Calculated properties

| compound | symmetry | functional | result |
|---|---|---|---|
| Tl4TiO4 | C2 | r²SCAN+rVV10 | formation enthalpy -1.60 eV atom⁻¹ |
| Sr6Mn2TiGe3O18 | P-3m1 | DFT-r2SCAN | formation enthalpy -2.67 eV atom⁻¹ |
| La12CoNi9Ir2Al12 | Pm, no. 6 | r²SCAN+rVV10 | net spin moment 0.00 μB/atom |
| SrTh3Al8 | P6/mmm, no. 191 | DFT-r2SCAN | net spin moment 0.00 μB/atom |